Simulation summary

DD-r2SCAN gives an Al monovacancy ($\mathrm{V_{Al}}$) in rhombohedral perovskite LaAlO$_{3}$ (spin-polarized, total moment 0 μB at charge state -1 and 1 μB at charge state -2) (remark: one charge is never the lowest (negative U); one vibration describes it poorly; from an extrapolated curve; such values missed their lab check) a HR factor, q = -1, starting at the q = -2 geometry of 25 and a HR factor, q = -2, starting at the q = -1 geometry of 120.

HSE06 ΔSCF on r2SCAN+rVV10 geometries predicts that a C atom (bonded to 2 H, C and S) of intact adsorbed EtSH on α-Al$_{2}$O$_{3}$(1$\bar{1}$02) after hydroxylation, with 4.1 OH/nm² in terminal and 4.1 OH/nm² in bridging positions (adsorbed at a surface density of 0.82 × 10¹⁴ per cm²) (remark: its lab check passed, but had no case like this; at best metastable, as a reacted form is lower) has a C 1s core ionization energy (relative to the vacuum level of the surface with no adsorbate, calibrated using one experimental peak) of 290.46 eV.

HISS gives an O vacancy near the interface between amorphous Al$_{2}$O$_{3}$ and monolayer MoS$_{2}$, Al$_{2}$O$_{3}$ on top (site in the amorphous Al$_{2}$O$_{3}$ film, 3.7 Å off interface 1, CN = 3 (Al)) (remark: one site in one model; shallow levels aren't counted; includes a wider rearrangement of the stack; the defect moves or rebonds away from this site; a lower structure may be missing) an equilibrium defect charge for any Fermi-level position within the band gap of monolayer MoS$_{2}$ of 2 e.

r2SCAN gives an O atom (bonded to 2 Ga and 1 Zn; 2.77 Å from the defect) at an O vacancy holding one H (charge -1; as H on metal; the missing O was bonded to 2 Ga and 1 Zn; nearest metals Ga at 1.5 Å, Ga at 1.6 Å, Zn at 2.0 Å, Ga at 3.5 Å and Zn at 3.5 Å) in amorphous 1:3:2 indium-gallium-zinc oxide (remark: such values missed their lab check; a learned potential made the glass; metals trap two of the electrons, and in HSE06 such forms are almost never as stable as charge +1) a C_Q(¹⁷O) of 4.36 MHz and an electric field gradient asymmetry parameter of 0.46.

optB88-vdW//rev-vdW-DF2 predicts that CO-precovered Ir(111) (3.9 CO per nm²) with adsorbed OH (surface cell area 1.03 nm²) (remark: the same calculation in rev-vdW-DF2 missed its lab check on clean surfaces) has a reaction energy of formation from gaseous H$_{2}$O and gaseous H$_{2}$ of 0.24 eV and an adsorption energy relative to that on the clean surface (positive = destabilized) of 0.07 eV.

r2SCAN+rVV10 predicts that a 5-atom Co cluster on CH$_{3}$-terminated Si(111), with one CH$_{3}$ per top-layer Si atom (non-reacted adsorption configuration) (remark: this method missed its lab check; may include a change of the surface itself; an atom lies within the surface; the lowest form lies wholly beneath the top layer; the flat form isn't level) has an E$_{upright}$/heaped − E$_{flat}$ of -0.01 eV.

rev-vdW-DF2 predicts that the surface reaction Hf(NH$_{3}$)Br$_{2}$_ads → Hf(NH$_{3}$)Br_ads + Br_ads on HfN(100), Hf/N termination (remark: this method missed its lab check; the top lies below the separated reactants or products) has an intrinsic activation energy of the surface step, from the adsorbed reactant of 0.70 eV.

r2SCAN+rVV10 on rev-vdW-DF2 geometries gives an ordered monolayer of the thiol C10H5F17S (R-SH → RS* + ½ H2, R = 1H,1H,2H,2H-perfluorodecyl) on uncoated W$_{2}$N(001) in the tetragonal β-Mo$_{2}$N structure type (3.64 molecules per square nanometre, with 2 in the computational cell) (remark: not checked against measurements; the uncoated surface has a lower, rebuilt form) a reaction energy per molecule relative to the uncoated surface and gas-phase molecules (negative = favorable) of -3.20 eV.

PBEsol on rescaled r2SCAN geometries predicts that a freestanding (101) thin film (t = 0.81 nm) of Al$_{3}$Hf (space group I4/mmm) (D0₂₂ phase, N = 9 layers, Al-terminated both sides, cut at 0.90 Å above the next Al layer, 300 K, j ∥ [1$\bar{1}$$\bar{1}$]) (remark: not checked against measurements; partly reconstructed from the ideal cut) has a ballistic Landauer conductance per unit width at μ − E$_{F}$ = -0.2 eV of 4.51 G₀/nm, a ballistic Landauer conductance per unit width at μ − E$_{F}$ = -0.1 eV of 3.80 G₀/nm, a ballistic Landauer conductance per unit width at μ − E$_{F}$ = +0.1 eV of 3.43 G₀/nm and a ballistic Landauer conductance per unit width at μ − E$_{F}$ = +0.2 eV of 3.83 G₀/nm.

r2SCAN predicts that the O$_{2}$ interstitial in amorphous Ga-Zn oxide with a cation ratio of Ga:Zn = 2:1 (averaged over sites neighbouring voids) (remark: a learned potential made the glass; not checked against measurements, and a related check on crystals missed) has a (0/2-) defect level below the bottom of the conduction band of 0.67 eV, a (0/1-) defect level below the bottom of the conduction band of 0.72 eV and a (1-/2-) defect level below the bottom of the conduction band of 0.63 eV.

optB88-vdW//rev-vdW-DF2 gives the reaction Sc(N(CH3)2)3* → Sc(N(CH3)2)2* + N(CH3)2* on Al/Sc-terminated Al3Sc(111) precovered with 10.3 Sc per nm² (surface cell area 2.03 nm²) (remark: the same calculation in rev-vdW-DF2 missed its lab check on clean surfaces' barriers) an intrinsic activation energy of the surface step, from the adsorbed reactant of 0.70 eV, a TS energy vs. gas-phase reactant of -4.02 eV and a ΔΔE_TS (covered − clean, each vs. gas phase) of -1.90 eV.

RPBE at r2SCAN's lattice predicts that a complex of O on the As site and an Al monovacancy ($\mathrm{O_{As}}$–$\mathrm{V_{Al}}$) in zinc-blende AlAs (charge -2, C3v symmetry, local vibrational mode: the highest of 4, 2-fold degenerate) has a vibrational wavenumber in the harmonic approximation using a cell with 64 sites and a single k point of 455 cm⁻¹.

r2SCAN on r2SCAN+rVV10 geometries gives an O atom (in C4H10GaO3; bonded to C and O) of the adsorbed product of the step O-GaEt2* + O3 → O-GaEt(CH2CH2-OOOH)* (earlier: GaEt3 binds at O-H and loses Et as C2H6) on hydroxylated (010) face of beta-Ga$_{2}$O$_{3}$ bearing 5.8 terminal and 5.8 bridging OH groups per square nanometer (adsorbed at a surface density of 0.73 × 10¹⁴ per cm²) (remark: the product may have lower forms) a net Bader charge of the oxygen atom in the ground state of -0.62 e.

HSE06 predicts that Os on the Hf site ($\mathrm{Os_{Hf}}$) in m-HfO$_{2}$ (charge +1, spin 3/2, about C1 symmetry, nucleus: O with 1 Os at 2.05 Å and 3 Hf at 2.18 to 2.33 Å, 2.05 Å from the atom with the most spin) has an isotropic part of the ¹⁷O hyperfine tensor of -4.02 MHz, an axial component of the ¹⁷O hyperfine tensor, (A∥ − A$_{iso}$)/2 of 2.83 MHz, a ¹⁷O quadrupolar coupling constant C$_{Q}$ of -3.43 MHz, an asymmetry parameter η of 0.18, a ∫(ρ↑ − ρ↓) dV over the atom's Voronoi cell of 0.090 electrons and a s-projected spin magnetization within the atom's PAW sphere of 0.002 electrons.

r2SCAN gives an Ta atom dissolved interstitially in amorphous Si$_{2}$N$_{2}$O (charge: 0, configurational average over supercells) (remark: a learned potential made the glass; a saddle is unconfirmed) a Bader atomic charge of Ta at the TS of the hop of 1.57 e, a total spin moment at the transition state (TS) of the hop of 1 μB, a d$_{NN}$(Ta) at the migration transition state of 2.00 Å and an elastic strain energy of the glass network at the migration transition state of 8.87 eV.

HSE06 predicts that Zn_Si near the a-SiO$_{2}$/a-InGaZnO$_{4}$ interface (model 2) (site in the amorphous SiO$_{2}$ film, 1.6 Å off interface 2, CN = 4 (O)) (remark: one site in one model) has a net spin magnetic moment in charge state -1 of 1 μB, a minimum bond length at the Zn atom (Zn–O bond), charge state -1 of 1.827 Å, a net atomic charge on the Zn atom from IAO population analysis, charge state -1 of 1.55 e and a largest Hirshfeld-projected spin on any one atom, an O atom, charge state -1 of 0.81 μB.